La2Co2GeSi in #99 by HSE06 -> density of states within about 0.4 eV of the Fermi level 0.524 states/eV per atom, spin polarisation near the Fermi level -11.05 %, largest spin moment on one atom 0.933 μB
manganese copper sulfide Mn4CuS8 in #216 by PBEsol (remark: not the ground state) -> density of states within about 0.4 eV of the Fermi level 0.680 states/eV per atom, spin polarisation near the Fermi level -9.98 %, largest spin moment on one atom 1.246 μB
intermetallic PdIn in #12 by r2SCAN -> density of states within about 0.4 eV of the Fermi level 0.353 states/eV per atom
barium rhodium boride BaRhB in #129, palladium at the rhodium position (Pd_Rh), substituted fraction x = 1/8 by r2SCAN -> density of states within about 0.4 eV of the Fermi level 0.580 states/eV per atom
ruthenium nickel silicide RuNi3Si4 in #146, neutral silicon vacancy (V_Si) (next to 6 Ni, 1 Ru and 6 Si), 32-atom supercell by vdW-DF2 -> density of states within about 0.4 eV of the Fermi level 0.304 states/eV per atom
CrPd14Te in P4/mmm, neutral Pd vacancy (site 1 of 5), 32-atom cell by r2SCAN -> density of states within about 0.4 eV of the Fermi level 1.141 states/eV per atom, spin polarisation near the Fermi level 23.80 %, largest spin moment on one atom 3.548 μB
nickel palladium germanide NiPdGe in #189 by optB86b-vdW -> density of states within about 0.4 eV of the Fermi level 0.447 states/eV per atom
Sr2Ag2NiO2Se2 in #139, neutral silver vacancy (V_Ag), 36-atom supercell by PBEsol -> density of states within about 0.4 eV of the Fermi level 0.674 states/eV per atom, spin polarisation near the Fermi level -26.85 %
barium palladium phosphide BaPdP in #187, neutral barium vacancy (V_Ba), 24-atom supercell by rev-vdW-DF2 (remark: doubtful) -> density of states within about 0.4 eV of the Fermi level 0.705 states/eV per atom
hafnium ruthenium germanide Hf2RuGe2 in #127 by HSE06 -> density of states within about 0.4 eV of the Fermi level 0.271 states/eV per atom
La6IrCoPt2 in R3, Sr substituting for La (site 2 of 2), 1 in 24 by PBEsol -> density of states within about 0.4 eV of the Fermi level 0.760 states/eV per atom
PdPtGe in P63mc, neutral Pd vacancy, 36-atom cell by r2SCAN -> density of states within about 0.4 eV of the Fermi level 0.331 states/eV per atom
intermetallic CaAg2In5 in #71, zinc at the silver position (Zn_Ag), substituted fraction x = 1/6 by PBEsol -> density of states within about 0.4 eV of the Fermi level 0.318 states/eV per atom
TaSn2S3Se3 in #156, arsenic at the selenium position (As_Se) (site 1 of 3), substituted fraction x = 1/12 by HSE06+D3(BJ) -> density of states within about 0.4 eV of the Fermi level 0.217 states/eV per atom
tin platinum selenide SnPt4Se10 in #164, sulfur at the selenium position (S_Se) (site 5 of 5), 10% S-doped by optB88-vdW -> density of states within about 0.4 eV of the Fermi level 0.186 states/eV per atom
intermetallic Mg6RhPt in #12, neutral antisite platinum on the magnesium sublattice (Pt_Mg) (4-fold site), 32-atom supercell by HSE06 -> density of states within about 0.4 eV of the Fermi level 0.260 states/eV per atom
Sc6Ru5Fe in C2/m, Ni substituting for Ru (site 1 of 3), 1 in 10 by LDA (VWN) -> density of states within about 0.4 eV of the Fermi level 0.896 states/eV per atom, spin polarisation near the Fermi level -34.45 %, net spin moment of the cell 4.21 μB, largest spin moment on one atom 2.019 μB
intermetallic ZrTiCu in #129, silver at the titanium position (Ag_Ti), substituted fraction x = 1/8 by HSE06 -> density of states within about 0.4 eV of the Fermi level 0.620 states/eV per atom
Zr2Si (dizirconium silicide) in #140, palladium at the silicon position (Pd_Si), substituted fraction x = 1/8 by BEEF-vdW -> density of states within about 0.4 eV of the Fermi level 0.743 states/eV per atom
TiPt2SSe5 in #156, neutral selenium vacancy (V_Se) (site 2 of 5), 36-atom supercell by rVV10 -> density of states within about 0.4 eV of the Fermi level 0.368 states/eV per atom
intermetallic Pt2NiCuAl6 in #8, manganese at the platinum position (Mn_Pt) (next to 8 Al, 2 Cu and 1 Pt), substituted fraction x = 1/6 by HSE06 -> density of states within about 0.4 eV of the Fermi level 0.210 states/eV per atom
intermetallic Ta2RuCo5 in #65, zirconium at the tantalum position (Zr_Ta), substituted fraction x = 1/8 by HISS -> density of states within about 0.4 eV of the Fermi level 0.283 states/eV per atom
intermetallic Li4Cd4TiAg in #83 by LDA -> density of states within about 0.4 eV of the Fermi level 0.573 states/eV per atom
intermetallic TaW3Mo4 in #10 by HSE06 -> density of states within about 0.4 eV of the Fermi level 0.358 states/eV per atom
intermetallic Nb3Cr in #225 by TM -> density of states within about 0.4 eV of the Fermi level 1.293 states/eV per atom
Si5C in #36, germanium at the carbon position (Ge_C), substituted fraction x = 1/6 by HSE06 (remark: doubtful: the average over energy may be far from the value at the Fermi level itself, and can even change the other way) -> density of states within about 0.4 eV of the Fermi level 0.021 states/eV per atom
intermetallic Ti6IrBi in #200, cobalt at the iridium position (Co_Ir), substituted fraction x = 1/4 by r2SCAN -> density of states within about 0.4 eV of the Fermi level 1.048 states/eV per atom
covellite CuS in P63/mmc, neutral Cu vacancy (4-fold site), 36-atom cell by r2SCAN -> density of states within about 0.4 eV of the Fermi level 0.369 states/eV per atom
intermetallic Ni3In in #194, tantalum at the indium position (Ta_In), substituted fraction x = 1/6 by HSE12 -> density of states within about 0.4 eV of the Fermi level 0.264 states/eV per atom, spin polarisation near the Fermi level -12.08 %, largest spin moment on one atom 0.910 μB
Co2NiAg in P4/mmm, Pd substituting for Ni, 1 in 8 by PBEsol -> density of states within about 0.4 eV of the Fermi level 1.316 states/eV per atom, spin polarisation near the Fermi level -76.99 %, net spin moment of the cell 31.93 μB, largest spin moment on one atom 1.782 μB
intermetallic NbIr3Al2 in #123 by GAM -> density of states within about 0.4 eV of the Fermi level 0.355 states/eV per atom
TiNbCSn in P-6m2, neutral Sn vacancy (next to 6 Nb and 6 Sn), 32-atom cell by r2SCAN -> density of states within about 0.4 eV of the Fermi level 0.476 states/eV per atom